First-principles data

crystal & space group & system & method & remark & anharmonic fundamental wavenumber (along this mode alone) [cm-1] & anharmonic first-overtone wavenumber [cm-1] & anharmonic fundamental wavenumber (with D in place of H) [cm-1] & anharmonic H/D wavenumber ratio & anharmonic change of the wavenumber (from the harmonic one) [%] \\
\hline
ordered Hf$_{0.5}$Zr$_{0.5}$O$_2$ & Pc, #7 & nearest-neighbor W$_{Hf}$–H$_{i}$ pair, polar orthorhombic phase, Hf and Zr in alternate (001) planes, charge +1, C1 symmetry, local vibrational mode: the highest of 3, mainly a stretch of O-H & DFT-r2SCAN & - & 3376 & 6556 & 2494 & 1.354 & -5.2 \\
CuAu-I ordered In$_{0.5}$Ga$_{0.5}$As & P$\bar{4}$m2, #115 & nearest-neighbor Va$_{In}$–H$_{i}$ pair, In and Ga in alternate (001) planes (the real alloy is mostly random), charge -1, Cs symmetry, local vibrational mode: the highest of 3, mainly a stretch of As-H & DFT-r2SCAN & a nearby empty level may soften the modes too much & 2057 & 3999 & 1488 & 1.383 & -5.1 \\
cubic BAs & F-43m & Si on B's site next to interstitial H, charge 0, C3v symmetry, local vibrational mode: the highest of 4, mainly a stretch of Si-H & DFT-r2SCAN & the neighbours' giving way would lower it by roughly 2% & 1844 & 3624 & 1333 & 1.384 & -3.5 \\